First-principles data

| Compound | Space group | Case | Method | Result |
|---|---|---|---|---|
| CuMgO2 | Cmme | - | vdW-DF-cx | density of states within about 0.4 eV of the Fermi energy 0.274 states/eV per atom |
| Mg<sub>2</sub>Cu<sub>3</sub>Ge | P6<sub>3</sub>/mmc | Cd replacing Mg, substituted fraction x = 1/12 | DFT (PBEsol) | density of states within about 0.4 eV of the Fermi energy 0.213 states/eV per atom |
| CaRh<sub>2</sub>Ge<sub>2</sub> | I4/mmm | neutral Ca vacancy, 25 atoms/cell | r²SCAN+SOC | density of states within about 0.4 eV of the Fermi energy 0.339 states/eV per atom |
| Nb<sub>2</sub>WMoSe<sub>8</sub> | P1 | - | hybrid DFT (HSE06) | density of states within about 0.4 eV of the Fermi energy 0.358 states/eV per atom |
| RhCo | P3m1 | - | PBEsol+SOC | density of states within about 0.4 eV of the Fermi energy 1.304 states/eV per atom; largest local magnetic moment (spin contribution) 1.873 Bohr magnetons; magnitude of the largest atomic orbital magnetic moment 0.100 Bohr magnetons |
| Y<sub>3</sub>AlC<sub>3</sub> | Pmma | Cd replacing Al, substituted fraction x = 1/4 | r²SCAN+SOC | density of states within about 0.4 eV of the Fermi energy 0.293 states/eV per atom |
| Ru<sub>8</sub>GeSi<sub>7</sub> | P4/mmm | neutral Ru vacancy (next to 8 Si), 32 atoms/cell | LAK | density of states within about 0.4 eV of the Fermi energy 0.230 states/eV per atom |
| spinel Mg<sub>2</sub>VO<sub>4</sub> | - | Ir replacing Mg, substituted fraction x = 1/8 | DFT (PBEsol) | density of states within about 0.4 eV of the Fermi energy 0.331 states/eV per atom; spin polarisation of the electronic states near the Fermi level 95.89 %; total spin moment m<sub>s</sub> of the cell 5 Bohr magnetons; largest local magnetic moment (spin contribution) 0.974 Bohr magnetons |
| Rh | Fm-3m | - | LAK | density of states within about 0.4 eV of the Fermi energy 1.386 states/eV per atom |
| Y<sub>2</sub>ScCu<sub>3</sub> | P4/mmm | - | OFR2 | density of states within about 0.4 eV of the Fermi energy 0.731 states/eV per atom |
| VW | Pm-3m | neutral B interstitial, 32 atoms/cell | hybrid DFT (HSE06) | density of states within about 0.4 eV of the Fermi energy 0.661 states/eV per atom |
| SrPd<sub>2</sub>Al | R-3m | Ba replacing Sr, substituted fraction x = 1/8 | DFT (r2SCAN) | density of states within about 0.4 eV of the Fermi energy 0.417 states/eV per atom |
| LaRh<sub>6</sub>In<sub>5</sub> | Cmmm | - | DFT (r2SCAN) | density of states within about 0.4 eV of the Fermi energy 0.372 states/eV per atom |
| Y2Ni4CuP3 | P-4m2 | neutral Cu-on-Ni antisite (site 3 of 3), 40-atom cell | DFT (PBEsol) | density of states within about 0.4 eV of the Fermi energy 0.527 states/eV per atom |
| Ba<sub>6</sub>NiCu | P-31c | Au replacing Ni, substituted fraction x = 1/4 | hybrid DFT (HSE06) | density of states within about 0.4 eV of the Fermi energy 0.824 states/eV per atom |
| PtAu<sub>8</sub>Ag<sub>6</sub> | R-3 | neutral Au vacancy (next to 6 Ag and 7 Au), 30 atoms/cell | hybrid DFT (HSE06) | density of states within about 0.4 eV of the Fermi energy 0.226 states/eV per atom |